Calculated properties

r2SCAN+SOC gives AlWReO8 [P3m1] a band gap Eg including spin-orbit coupling (r2SCAN) of 3.44 eV. r2SCAN+SOC predicts that CsS2AtO8 [C2/m, No. 12] has a band gap Eg including spin-orbit coupling (r2SCAN) of 3.01 eV. r2SCAN+SOC predicts that NOF [P212121, No. 19] has a band gap Eg including spin-orbit coupling (r2SCAN) of 3.46 eV. r2SCAN+SOC gives Cs2ZrAs2O8 [P-3, No. 147] a band gap Eg including spin-orbit coupling (r2SCAN) of 4.99 eV. r2SCAN+SOC predicts that Sr2MgAsP [Cmc21] has a band gap Eg including spin-orbit coupling (r2SCAN) of 1.63 eV. r2SCAN+SOC predicts that SrMgBiI [R-3m] has a band gap Eg including spin-orbit coupling (r2SCAN) of 1.15 eV. r2SCAN+SOC gives AuKS3 [C2/c, No. 15] a band gap Eg including spin-orbit coupling (r2SCAN) of 2.03 eV. r2SCAN+SOC predicts that TiCaTeO6 [P312, No. 149] has a band gap Eg including spin-orbit coupling (r2SCAN) of 3.09 eV. r2SCAN+SOC gives MoCaON2 [P1, No. 1] a band gap Eg including spin-orbit coupling (r2SCAN) of 1.24 eV. r2SCAN+SOC gives CuC3H6S3I [P-1] a band gap Eg including spin-orbit coupling (r2SCAN) of 1.27 eV. r2SCAN+SOC gives C4H10CaN2O5 [P-1, No. 2] a band gap Eg including spin-orbit coupling (r2SCAN) of 5.05 eV. r2SCAN+SOC predicts that Na3Tl3CdCl8 [R-3m] has a band gap Eg including spin-orbit coupling (r2SCAN) of 3.14 eV. Experimentally, GaAgO2 (Pna21) has a band gap of 2.18 eV (β, cristobalite structure). r2SCAN+SOC predicts that β-GaAgO2 has a band gap Eg including spin-orbit coupling (r2SCAN) of 0.64 eV. r2SCAN+SOC gives InCsO2 [I-42d, No. 122] a band gap Eg including spin-orbit coupling (r2SCAN) of 2.48 eV. r2SCAN+SOC predicts that C14H10O4S2 [C2/c, No. 15] has a band gap Eg including spin-orbit coupling (r2SCAN) of 2.51 eV. r2SCAN+SOC predicts that ScCs5O4 [Pmmn, No. 59] has a band gap Eg including spin-orbit coupling (r2SCAN) of 2.11 eV. r2SCAN+SOC gives CaFr2Cl4 [I4/mmm, No. 139] a band gap Eg including spin-orbit coupling (r2SCAN) of 5.48 eV. r2SCAN+SOC predicts that ZnSr2F6 [Cmce, No. 64] has a band gap Eg including spin-orbit coupling (r2SCAN) of 5.55 eV. r2SCAN+SOC predicts that La2MoSiO8 [P21/c] has a band gap Eg including spin-orbit coupling (r2SCAN) of 3.10 eV. r2SCAN+SOC gives CaAlB3O7 [Cmme] a band gap Eg including spin-orbit coupling (r2SCAN) of 5.94 eV. r2SCAN+SOC gives ThCs2I2Br4 [I4/mmm, No. 139] a band gap Eg including spin-orbit coupling (r2SCAN) of 3.68 eV. r2SCAN+SOC predicts that C13H20O6S [P-1] has a band gap Eg including spin-orbit coupling (r2SCAN) of 5.23 eV. r2SCAN+SOC gives ScNaCs2H6 [Fm-3m, No. 225] a band gap Eg including spin-orbit coupling (r2SCAN) of 3.28 eV. r2SCAN+SOC predicts that SnZnAg2TeS3 [Cm, No. 8] has a band gap Eg including spin-orbit coupling (r2SCAN) of 0.35 eV.